DFT results

Formula & Space group & Functional & Remark & Result \\
\hline
La2ZnTiO6 & R-3 & r²SCAN & - & hydrostatic pressure coefficient of the energy gap -4.6 meV/GPa; calculated hydrostatic deformation potential of the gap (dE_g/dlnV) 0.78 eV; calculated a$_{V}$ (lowest direct gap) 0.98 eV; incompressibility K 171 GPa \\
NbS$_{4}$ & #15 & r²SCAN+rVV10 & - & hydrostatic pressure coefficient of the energy gap -167 meV/GPa; calculated hydrostatic deformation potential of the gap (dE_g/dlnV) 2.94 eV; calculated a$_{V}$ (lowest direct gap) 2.85 eV; incompressibility K 17.7 GPa \\
C$_{14}$H$_{14}$F$_{2}$N$_{2}$NiO$_{10}$S$_{2}$ & #2 & r²SCAN+rVV10 & - & hydrostatic pressure coefficient of the energy gap -95.7 meV/GPa; calculated hydrostatic deformation potential of the gap (dE_g/dlnV) 1.52 eV; incompressibility K 15.8 GPa \\
potassium hexafluorotitanate & #186 & r²SCAN & - & hydrostatic pressure coefficient of the energy gap -0.1 meV/GPa; calculated hydrostatic deformation potential of the gap (dE_g/dlnV) 0.00 eV; calculated a$_{V}$ (lowest direct gap) 0.00 eV; incompressibility K 27.5 GPa \\
YScOSe$_{2}$ & #129 & r²SCAN & - & hydrostatic pressure coefficient of the energy gap -42.4 meV/GPa; calculated hydrostatic deformation potential of the gap (dE_g/dlnV) 3.28 eV; calculated a$_{V}$ (lowest direct gap) 4.23 eV; incompressibility K 77.4 GPa \\
CaRhF$_{6}$ & #149 & r²SCAN & - & hydrostatic pressure coefficient of the energy gap -4.8 meV/GPa; calculated hydrostatic deformation potential of the gap (dE_g/dlnV) 0.21 eV; calculated a$_{V}$ (lowest direct gap) 0.23 eV; logarithmic derivative of the magnetic moment with respect to volume 0.04; incompressibility K 44.6 GPa \\
TiVO$_{4}$ & #109 & r²SCAN+U & - & hydrostatic pressure coefficient of the energy gap -6.3 meV/GPa; calculated hydrostatic deformation potential of the gap (dE_g/dlnV) 1.56 eV; calculated a$_{V}$ (lowest direct gap) 1.56 eV; logarithmic derivative of the magnetic moment with respect to volume 0.61; incompressibility K 248 GPa \\
Ba$_{2}$HfF$_{8}$ & #8 & r²SCAN & - & hydrostatic pressure coefficient of the energy gap 42.9 meV/GPa; calculated hydrostatic deformation potential of the gap (dE_g/dlnV) -2.01 eV; calculated a$_{V}$ (lowest direct gap) -2.01 eV; incompressibility K 46.9 GPa \\
SrCo$_{2}$(AsO$_{4}$)$_{2}$ & #2 & r²SCAN+U & - & hydrostatic pressure coefficient of the energy gap 8.8 meV/GPa; calculated hydrostatic deformation potential of the gap (dE_g/dlnV) -0.59 eV; calculated a$_{V}$ (lowest direct gap) -0.46 eV; logarithmic derivative of the magnetic moment with respect to volume 0.05; incompressibility K 67.3 GPa \\
CaW$_{2}$O$_{2}$(PO$_{4}$)$_{2}$ & #70 & r²SCAN+U & - & hydrostatic pressure coefficient of the energy gap 13.3 meV/GPa; calculated hydrostatic deformation potential of the gap (dE_g/dlnV) -1.76 eV; calculated a$_{V}$ (lowest direct gap) -2.02 eV; logarithmic derivative of the magnetic moment with respect to volume 0.36; incompressibility K 132 GPa \\
Pr4V5Si4O22 & P-1 & r²SCAN+U & 4f levels left out; 4f moments left out & hydrostatic pressure coefficient of the energy gap -13.6 meV/GPa; calculated hydrostatic deformation potential of the gap (dE_g/dlnV) 2.26 eV; calculated a$_{V}$ (lowest direct gap) 1.47 eV; logarithmic derivative of the magnetic moment with respect to volume 0.10; incompressibility K 166 GPa \\
C$_{10}$H$_{4}$N$_{2}$S$_{4}$ & #14 & r²SCAN+rVV10 & - & hydrostatic pressure coefficient of the energy gap -50.0 meV/GPa; calculated hydrostatic deformation potential of the gap (dE_g/dlnV) 0.60 eV; calculated a$_{V}$ (lowest direct gap) 0.50 eV; incompressibility K 11.9 GPa \\